r2SCAN with the gap of HSE06, with independent particles gives AuGeP (space group #160) a k_film(248 nm) of 2.75 and a n_film(248 nm) of 2.62. r2SCAN+rVV10 with the gap of HSE06, with independent particles predicts that In2NaCsTe4 (space group #124) has a k_film(248 nm) of 1.63 and a n_film(248 nm) of 2.74. r2SCAN+U with the gap of HSE06, with independent particles gives WTi3O8 (space group #10) a k_film(248 nm) of 1.56 and a n_film(248 nm) of 2.22. r2SCAN with the gap of HSE06, with independent particles predicts that AgRhO2 (space group P63/mmc) has a k_film(248 nm) of 1.38 and a n_film(248 nm) of 2.81. r2SCAN, with independent particles predicts that Hf2ReH (space group Immm) has a k_film(248 nm) of 2.65 and a n_film(248 nm) of 1.99. r2SCAN with the gap of HSE06, with independent particles predicts that YLiS2 (space group #166) has a k_film(248 nm) of 1.33 and a n_film(248 nm) of 2.36. r2SCAN+U with the gap of HSE06, with independent particles gives Co2CuAgO4 (space group #166) a k_film(248 nm) of 1.72 and a n_film(248 nm) of 2.81. r2SCAN+rVV10 with the gap of HSE06, with independent particles predicts that Bi14O26Te5Se2 (space group #42) has a k_film(248 nm) of 1.65 and a n_film(248 nm) of 2.86. r2SCAN with the gap of HSE06, with independent particles predicts that CdAg2SiTe4 (space group #82) has a k_film(248 nm) of 1.73 and a n_film(248 nm) of 2.55. r2SCAN+rVV10 with the gap of HSE06, with independent particles predicts that La2Bi12O14(TeO3)4TeSe2 (space group Fmm2) has a k_film(248 nm) of 1.58 and a n_film(248 nm) of 2.75. r2SCAN+rVV10 with the gap of HSE06, with independent particles gives Hf3Ni3Bi3Sb (space group R3c) a k_film(248 nm) of 2.99 and a n_film(248 nm) of 2.09. r2SCAN+rVV10, with independent particles gives Bi8Te9 (space group R-3m) a k_film(248 nm) of 1.85 and a n_film(248 nm) of 0.60. r2SCAN with the gap of HSE06, with independent particles gives Ti2Tl2O7 (space group #12) a k_film(248 nm) of 0.67 and a n_film(248 nm) of 2.65. r2SCAN, with independent particles gives Pd7Se2 (space group #14) a k_film(248 nm) of 1.93 and a n_film(248 nm) of 1.63. r2SCAN+rVV10, with independent particles gives BiCdRh (space group #216) a k_film(248 nm) of 1.61 and a n_film(248 nm) of 1.95. r2SCAN, with independent particles gives Pt3Bi3O11 (space group #201) a k_film(248 nm) of 1.62 and a n_film(248 nm) of 3.19. r2SCAN+U with the gap of HSE06, with independent particles gives orthorhombic LaTiO3 (space group Pnma) a k_film(248 nm) of 0.08 and a n_film(248 nm) of 2.43. r2SCAN with the gap of HSE06, with independent particles gives Nb2Tl2O7 (space group #46) a k_film(248 nm) of 1.40 and a n_film(248 nm) of 3.07. r2SCAN+D4, with independent particles gives TiTe5 (space group #63) a k_film(248 nm) of 1.85 and a n_film(248 nm) of 1.34. r2SCAN with the gap of HSE06, with independent particles predicts that Pt5P5HS5Cl2 (space group #9) has a k_film(248 nm) of 1.66 and a n_film(248 nm) of 2.74. r2SCAN, with independent particles predicts that cubic strontium molybdenum trioxide has a k_film(248 nm) of 0.54 and a n_film(248 nm) of 2.58. r2SCAN+rVV10 with the gap of HSE06, with independent particles gives tolovkite (IrSbS) (space group #198) a k_film(248 nm) of 2.30 and a n_film(248 nm) of 3.17. r2SCAN with the gap of HSE06, with independent particles predicts that TlAsO2 (space group Pbcm) has a k_film(248 nm) of 1.14 and a n_film(248 nm) of 2.92. r2SCAN+U with the gap of HSE06, with independent particles predicts that MoWO6 (space group #146) has a k_film(248 nm) of 1.60 and a n_film(248 nm) of 3.30.